- cubic NiSbTe in P2$_1$3, #198: r²SCAN unit-cell edge length a 6.343 Å, D$_{calc}$ 8.020 g/cm³, mean nearest-neighbour (NN) spacing 2.616 Å, minimum atomic pair distance r$_{min}$ 2.612 Å
- monoclinic Ti$_5$CrN$_6$(010) surface in C2/m, #12, 8.9 Å film: PBEsol (remark: not the ground state) total magnetic moment per atom 0.15 μ_B/atom
- orthorhombic TiWCoPt in Pmmm, #47: N12 density of states N(E) averaged over approximately E$_F$ ± 0.4 eV 0.934 states/eV per atom
- hexagonal Sc$_6$AgTe$_2$(10$\bar{1}$0) surface in P$\bar{6}$2m, #189, 6.7 Å film: r²SCAN density of states N(E) averaged over approximately E$_F$ ± 0.2 eV 1.324 states/eV per atom
- YInO3 in Pnma, (001) surface, 5.5 Å film: HSE06 ionization potential 6.78 eV
- hexagonal YCo$_3$Cu$_2$ in P6/mmm, #191, neutral Y vacancy defect (Vac$_{Y}$), 36-atom cell, from the pure elements: HSE06 (remark: doubtful: it includes the strain energy of another functional's geometry) formation energy E$_f$ 3.84 eV
- ErZn, (110) film, about 7 Å thick: r²SCAN density of states N(E) averaged over approximately E$_F$ ± 0.2 eV 1.861 states/eV per atom, spin polarization near the Fermi level -61.54 %, max. atomic spin moment m$_s$ 2.918 μB
- trigonal ScAu$_2$AgGa$_2$(11$\bar{2}$0) surface in P$\bar{3}$m1, #164, 8.9 Å film: r²SCAN mean nearest-neighbour (NN) spacing 2.674 Å, film thickness (nucleus to nucleus) 6.959 Å, minimum atomic pair distance r$_{min}$ 2.550 Å
- orthorhombic PuRuB$_4$ in Cmmm, #65, W-on-Pu substitution (W$_{Pu}$), 1 in 4: PBEsol (remark: not the ground state) substitution energy E$_{sub}$ 3.73 eV
- MnCoNiSe3, P substituting for Se (next to 2 Mn and 3 Ni) in a sheet, 1 in 18: r²SCAN (remark: doubtful: the cells may be in different spin or electronic states, so their differences needn't come from the stated change) work function φ 5.20 eV
- Ni2AlO4 in I41/amd, neutral Al vacancy, 28-atom cell, from the pure elements: PBEsol formation energy E$_f$ 6.07 eV
- monoclinic Pb$_4$Sn$_3$S$_4$Se$_3$ in Cm, #8, Cl-on-S substitution (Cl$_{S}$) (site 3 of 4), 1 in 12: PBEsol unit-cell edge length a 7.262 Å, length of lattice vector b 4.151 Å, c-axis lattice parameter 24.40 Å, ⟨d$_{NN}$⟩ (dopant site, 6-fold coordination) 3.100 Å, change in cell volume per atom 0.670 %